First-principles data

[PBE+D3(BJ)] orthorhombic La-Pb compound La3Pb7(100) surface (space group Cmmm), film 9.5 angstroms in thickness (remark: doubtful): electronic DOS in a window of about ±0.2 eV centered on the Fermi energy = 0.613 states/eV per atom
[SevenNet-0 (machine-learned potential)] orthorhombic TiOBr (space group Pmmn) (remark: doubtful: it includes the strain energy of another functional's geometry): ΔH_f = -2.21 eV per atom
[PET-OMat-S (machine-learned potential)] orthorhombic Hf4Zr2Ni3Pt3Ge6 (space group Pmm2): ΔH_f = -0.85 eV per atom
[MACE-MPA-0 (machine-learned potential)] orthorhombic MoGeSi(010) surface (space group Cmmm), film 4.0 angstroms in thickness: surface energy = 1.64 J m⁻²
[PBE] trigonal Ge3Sn (space group P3m1), neutral Sn self-interstitial (Sn_i), 32-site supercell: electronic DOS in a window of about ±0.4 eV centered on the Fermi energy = 0.211 states/eV per atom
[PBEsol] rhombohedral calcium lead fluoride CaPbF4 (space group R-3m), Sb substituting for Pb (SbPb), in-plane biaxial strain of -1%, (0001) orientation (pseudocubic {111}), 1-in-4 substitution: lattice parameter a = 3.971 Å, length of lattice vector c = 19.90 Å, mean dopant–neighbour distance over the 8 closest atoms = 2.499 Å, relative variation of the volume per atom = 0.259 %
[PBE] 3R-LaCuO2: calculated direct gap E_g,dir = 2.505 eV
[PBEsol] rhombohedral titanium tantalum carbide Ti2Ta2C3 (space group R3m), neutral C vacancy (VC) (site 2 of 3), 28-site supercell: average outward displacement of the defect's nearest neighbors = 0.048 Å, largest host-atom relaxation distance = 0.067 Å
[rev-vdW-DF2] rhombohedral SnBiSbTe4 (space group R3m), neutral antisite Sb on the Te sublattice (SbTe) (next to 3 Sb and 3 Sn), 28-site supercell: average outward displacement of the defect's nearest neighbors = -0.068 Å, largest host-atom relaxation distance = 0.096 Å
[PBE] monoclinic calcium tin lead oxide Ca4SnPbO8 (space group P2/m): ρ_calc = 5.263 g/cc, mean distance to the closest neighbouring atom = 2.214 Å, lattice parameter a = 5.840 Å, b-axis lattice constant = 3.358 Å, length of lattice vector c = 9.882 Å, β (conventional cell) = 90.38 °
[rVV10] GeBi2Sb2Te7 (space group P3m1), Hf substituting for Sb (site 1 of 2), 1 in 6: lattice parameter a = 4.434 Å, length of lattice vector c = 23.91 Å, mean dopant–neighbour distance over the 6 closest atoms = 2.963 Å, relative variation of the volume per atom = 0.338 %
[PBE] cubic scandium aluminum nitride Sc3AlN4 (space group Pm-3m), neutral O interstitial defect (O_i), 32-site supercell (remark: doubtful: the moment doesn't fit the electron count, so bands are partly filled on this k-mesh): total spin moment per cell = 1.851 μB, maximum local spin moment = 0.328 μB
[PBEsol] hexagonal La-Pd-Ga compound LaPd2Ga3 (space group P6/mmm), neutral La vacancy (VLa), pure-element reservoirs, 36-atom supercell: formation enthalpy = 4.40 eV
[SevenNet-0 (machine-learned potential)] tetragonal indium telluride InTe(101) surface (space group I4/mcm), film 8.1 angstroms in thickness: surface energy = 0.25 J m⁻²
[MS2] indium gallium sulfide In3GaS4, 2D form (remark: doubtful): ionization potential = 6.60 eV
[PBE] zinc-blende InSb (space group F-43m), (110) surface, 18.8 Å film: ionization potential = 4.49 eV [measured: ionisation energy = 4.77 eV (single crystal, (110) face, photoelectric threshold)]